Simulation summary

At the LAK on r2SCAN geometries level, an O atom (bonded to 4 In; 3.97 Å from the defect) at interstitial H (charge -1; as H on metal; nearest metals In at 1.8 Å, In at 2.1 Å, In at 2.8 Å, In at 3.1 Å and In at 3.2 Å) in In-Zn-O in the amorphous phase (In:Zn at. ratio 5:1) (remark: such values missed their lab check; a learned potential made the glass; usually not the lowest form at this charge) shows a C_Q(¹⁷O) of 1.72 MHz.
According to HSE06 on r2SCAN geometries, an O atom (bonded to 2 Ga and 2 Zn; 2.98 Å from the defect) at an O vacancy (charge +2; the missing O was bonded to 3 Ga; nearest metals Ga at 2.1 Å, Ga at 2.1 Å, Ga at 2.6 Å, Ga at 2.8 Å and Zn at 2.9 Å) in Ga-Zn-O in the amorphous phase (Ga:Zn at. ratio 2:1) (remark: such values missed their lab check; a learned potential made the glass) has a C_Q(¹⁷O) of 2.47 MHz.
According to HSE06 on r2SCAN geometries, an O atom (bonded to 1 In, 1 Ga and 1 Zn; 3.26 Å from the defect) at an O vacancy holding one H (charge +1; as H on metal; the missing O was bonded to 1 In, 1 Ga and 1 Zn; nearest metals Ga at 1.8 Å, Zn at 1.9 Å, In at 2.3 Å, Ga at 3.2 Å and Ga at 3.5 Å) in amorphous mixed oxide of indium, gallium and zinc in the atomic proportions 3:2:1 (remark: such values missed their lab check; a learned potential made the glass) has a C_Q(¹⁷O) of 4.05 MHz.
At the LAK on r2SCAN geometries level, an O atom (bonded to 3 In; 2.75 Å from the defect) at an O vacancy with one H 3.3 Å away (charge -1; as H on metal; the missing O was bonded to 3 In; the metals nearest to the vacant site are In at 1.4 Å, In at 1.9 Å, In at 2.3 Å, In at 3.1 Å and In at 3.8 Å) in In2O3 in the amorphous state (remark: such values missed their lab check; a learned potential made the glass; metals trap two of the electrons, and in HSE06 such forms are almost never as stable as charge +1) shows a C_Q(¹⁷O) of 3.95 MHz.
At the HSE06 on r2SCAN geometries level, an O atom (bonded to 4 Zn; 3.03 Å from the defect) at an O vacancy holding one H (charge -1; as H on metal; the missing O was bonded to 4 Zn; nearest metals Zn at 1.9 Å, Zn at 2.0 Å, Zn at 2.1 Å, Zn at 2.2 Å and Zn at 3.4 Å) in Ga-Zn-O in the amorphous phase (Ga:Zn at. ratio 1:5) (remark: such values missed their lab check; a learned potential made the glass; it may ionize in a larger cell; metals trap two of the electrons, and in HSE06 such forms are almost never as stable as charge +1) shows a C_Q(¹⁷O) of 1.18 MHz.
According to LAK on r2SCAN geometries, an O atom (bonded to 1 Ga and 3 Zn; 3.63 Å from the defect) at an O vacancy (charge 0; the missing O was bonded to 1 Ga and 3 Zn; nearest metals Zn at 1.5 Å, Ga at 2.2 Å, Zn at 2.4 Å, Zn at 2.6 Å and Ga at 3.1 Å) in amorphous mixed oxide of indium, gallium and zinc in the atomic proportions 1:3:6 (remark: such values missed their lab check; a learned potential made the glass; it may ionize in a larger cell) has a C_Q(¹⁷O) of 2.21 MHz.
According to HSE06 on r2SCAN geometries, an O atom (bonded to 2 In and 2 Zn; 3.10 Å from the defect) at two interstitial H from a split H2 (charge 0; as one H on metal and a hydroxyl; the metals nearest to either H are Zn at 1.6 Å, Zn at 1.9 Å, Ga at 2.3 Å, Zn at 2.5 Å and In at 2.7 Å) in amorphous mixed oxide of indium, gallium and zinc in the atomic proportions 3:1:2 (remark: such values missed their lab check; a learned potential made the glass; includes a lasting rearrangement of the glass) has a C_Q(¹⁷O) of -2.04 MHz.
At the HSE06 on r2SCAN geometries level, an O atom (bonded to 3 Ga at 1.85 to 2.08 Å) in amorphous Ga-Zn oxide (Ga:Zn = 5:1) (defect-free, quenched sample 4) (remark: such values missed their lab check; a learned potential made the glass; the sign means little, as η is near 1) shows a C_Q(¹⁷O) of 4.58 MHz.